Computed values

When the Ir₂AuZn₃(1 0 1) surface [P4/mmm] (11.6 Å thick) is calculated with HSE06, the E_vac − E_F is 4.3 eV.

When a slab model of the (110) surface of MnAu₈Cu₂ (about 8 Å thick, orientation given in the ordered crystal's axes, with mercury in place of the outermost gold) is calculated with PBEsol, the E_vac − E_F is 4.7 eV.

When the Pd₄AuIn(1 0 0) surface [C2/m] (8.4 Å thick) is calculated with r2SCAN+SOC, the E_vac − E_F is 4.6 eV.

When a slab model of the (100) surface of Ru₄Ni₃ (~8 Å thick ({221} of the parent cubic lattice), outermost Ru replaced by Ir) is calculated with r2SCAN, the E_vac − E_F is 4.9 eV.

When the (001) surface of Nb4CrN5 [I4/m] (8.6 Å film) is calculated with HSE12s (remark: doubtful: this k-mesh is coarse for a metal), the E_vac − E_F is 2.8 eV.

We ran HSE06 on the SrMgZn(112̄0) surface [P6̄m2] (4.8 Å thick) and found that its E_vac − E_F is 3.0 eV.

When As substituting for S in a sheet of HfS2 (1 in 24) is calculated with PBEsol, the E_vac − E_F is 6.2 eV.

We ran r2SCAN on a slab model of the (100) surface of AgCu₇ (about 7 Å thick, with nickel in place of the outermost silver) and found that its E_vac − E_F is 4.5 eV.

When the Fe₃CoPt₄(1 1 0) surface [P4/mmm] (9.5 Å thick) is calculated with WC, the E_vac − E_F is 4.7 eV.

When the Zr₄Mn(1 0 0) surface [I4/m] (11.7 Å thick) is calculated with HSE06, the E_vac − E_F is 3.5 eV.

We ran PBEsol on the Ba₃Sr(1 0 0) surface [C2/m] (12.2 Å thick) and found that its E_vac − E_F is 2.4 eV.

We ran PBEsol on the La₂PtGa(0 1 0) surface [P2₁/m] (13.0 Å thick) and found that its E_vac − E_F is 3.2 eV.

When the RuRh₂NiAl₄(1 1 0) surface [P4mm] (4.2 Å thick) is calculated with PBEsol, the E_vac − E_F is 4.8 eV.

We ran PBEsol on the (10-10) surface of Ti3Co2Al3 [P-62m] (17.4 Å film) and found that its E_vac − E_F is 4.1 eV.

When the (10-10) surface of TiNb2Ru3 [P-3m1] (7.6 Å film) is calculated with vdW-DF3-opt2, the E_vac − E_F is 4.2 eV.

When the ZrTi₃N₂(0 1 0) surface [Amm2] (13.9 Å thick) is calculated with LDA, the E_vac − E_F is 3.6 eV.

We ran r2SCAN on the Ba₂YS₃(0 1 0) surface [C2/m] (12.6 Å thick) and found that its E_vac − E_F is 2.3 eV.

When the MoGeO₂(112̄0) surface [R3̄m] (4.2 Å thick) is calculated with HSE06, the E_vac − E_F is 3.9 eV.

We ran HSE06 on the Sr₂LaF₈(0 0 1) surface [Immm] (12.1 Å thick) and found that its E_vac − E_F is 7.4 eV.

We ran HISS on the (110) surface of Hf5Rh4Cu [P4/mmm] (4.6 Å film) and found that its E_vac − E_F is 4.0 eV.

When the (11-20) surface of Ti2Mo3 [R-3m] (13.2 Å film) is calculated with r2SCAN+SOC, the E_vac − E_F is 4.6 eV.

When a (100) film of Ba3Sr2Pt (about 9 Å thick (on the ordered crystal's own axes), with Rb for the outermost Ba) is calculated with HSE06, the E_vac − E_F is 2.3 eV.

We ran PBEsol on the NbW₄Mo₅(1 1 0) surface [P4/mmm] (8.9 Å thick) and found that its E_vac − E_F is 4.7 eV.

When a Zn_{Ag} center in a sheet of Ag₂TcBr₆ (site fraction 1/8) is calculated with HSE12s, the E_vac − E_F is 6.7 eV.

When the (101) surface of FeCu2Al4 [I4/mmm] (7.6 Å film) is calculated with r2SCAN+rVV10, the E_vac − E_F is 4.6 eV.

We ran HSE06 on a slab model of the (100) surface of Ti₂Al₃ (~8 Å thick ({110} of the parent cubic lattice), outermost Al replaced by Ge) and found that its E_vac − E_F is 3.9 eV.

We ran HSE06 on the MgLaGa₂Al(1 0 0) surface [I4̄m2] (6.5 Å thick) and found that its E_vac − E_F is 4.1 eV.

We ran r2SCAN on a Sc_{Te} center in a sheet of Te₂As₂Se (site fraction 1/24) (remark: doubtful) and found that its E_vac − E_F is 4.9 eV.

When a (110) film of MgSc3Ir2 (about 9 Å thick (on the ordered crystal's own axes), with Rh for the outermost Ir) is calculated with r2SCAN, the E_vac − E_F is 3.7 eV.

We ran r2SCAN+rVV10 on the (0001) surface of Fe7Co2 [P-3m1] (21.8 Å film) and found that its E_vac − E_F is 3.8 eV.

When the (110) surface of Hf5CN4 [C2/m] (12.1 Å film) is calculated with MGGAC, the E_vac − E_F is 3.6 eV.

We ran r2SCAN+SOC on the MgIrP(0 1 0) surface [P2₁/c] (5.2 Å thick) and found that its E_vac − E_F is 4.5 eV.